harmonic transition-state theory on rev-vdW-DF2 gives the decomposition of surface-bound HCOOH to surface-bound COOH and H on Mo(110) with 1.7 coadsorbed (CH₃)₃CN per nm² (surface cell area 1.75 nm²) (remark: this method missed its lab check on clean surfaces' barriers) a base-10 logarithm of the forward reaction rate constant in s⁻¹ at 200 °C of 11.0, a base-10 logarithm of the forward reaction rate constant in s⁻¹ at 300 °C of 11.5, a base-10 logarithm of the forward reaction rate constant in s⁻¹ at 400 °C of 11.8 and a log₁₀(k_−1/s⁻¹), reverse step, per site with θ = 1 for each reacting adsorbate, T = 300 °C of 5.1.
r2SCAN on HSE06 geometries predicts that tungsten substituting for silicon in 3C-silicon carbide in F4̄3m, #216 (3C polytype, charge 0, spin 1, about Td symmetry, nucleus: Si with 4 C at 1.88 to 1.89 Å, 5.35 Å from the atom with the most spin, mean of 12 alike) has a N↑ − N↓ in the atom's Voronoi cell of 0.001 electrons.
RPBE predicts that ordered Ag-for-W substitution (1 per 16 W sites) in tungsten (W) in Im3̄m, #229 (W₁₅Ag (Pm-3m), neutral cell, [100] uniaxial tension with lateral and shear stresses relaxed) has a σ_true (tension, ε = 15%) of 20.0 GPa and a σ_true (tension, ε = 17.5%) of 19.5 GPa.
r2SCAN meta-GGA predicts that the calcium-sulfur pair (Ca_Hf–S_O) in m-hafnium oxide (charge +2, at a 3-fold site of O, C1 symmetry, atom: the defect's S, with 2 O, 4 Hf and 1 Ca as neighbours) has an Einstein frequency along the stiffest axis (all other atoms fixed) of 543 1/cm, a second-highest vibrational wavenumber from the single-atom partial Hessian (all other atoms frozen) of 477 1/cm and an Einstein wavenumber along the softest principal axis (all other atoms fixed) of 400 1/cm.
PBE0-D3(BJ)//ωB97X-D3(BJ) (ωB97X-V for some structures) gives the reactant complex of the gas-phase oxidative addition Ru(PhEt) + PH3 → RuH(PhEt)(PH2) (triplet; PhEt: ethylbenzene) (remark: not checked against measurements) an enthalpy change from the free reactants at 298 K of -156.3 kJ/mol.
rev-vdW-DF2 gives the reaction Ti(N(CH3)2)2Cl2* → Ti(N(CH3)2)2Cl* + Cl* on Si-terminated C54-TiSi2(111) precovered with 3.7 N(CH3)2 per nm² (surface cell area 1.36 nm²) (remark: this method missed its lab check on clean surfaces' barriers; the saddle has no imaginary mode on a rigid slab; the surface itself rearranges; the layer rearranges into a higher form than its reference, and a lower one may exist) a reaction barrier measured from the adsorbed reactant of 1.88 eV and a transition-state level on the energy profile, with the gas-phase reactant as zero of 1.40 eV.
LAK on r2SCAN geometries gives a Zn atom (neighbours O at 1.93, 1.97 and 2.04 Å; H at 1.71 Å; nearest metal Zn at 2.93 Å; 1.71 Å from the defect) at an O vacancy holding one H (charge -1; as H on metal; the missing O was bonded to 4 Zn; nearest metals Zn at 1.8 Å, Zn at 1.9 Å, Zn at 2.1 Å, Zn at 2.1 Å and Ga at 3.5 Å) in amorphous indium gallium zinc oxide with an atomic ratio of In:Ga:Zn = 5:1:6 (remark: such values missed their lab check; a learned potential made the glass; it may ionize in a larger cell; metals trap two of the electrons, and in HSE06 such forms are almost never as stable as charge +1) a ⁶⁷Zn C_Q of -11.4 MHz and an EFG tensor asymmetry of 0.79.
HISS gives O vacancy near the amorphous HfO₂/amorphous SiO₂ interface (2.9 Å into the amorphous HfO2 from interface 2, total charge +1, reaction: H in the O vacancy → the vacancy + H on a nearby anion) (remark: one path at one site in one model; the products have a lower arrangement; not checked against measurements) an activation energy of the reverse reaction of 0.16 eV and a reaction energy (negative = exothermic) of 3.34 eV.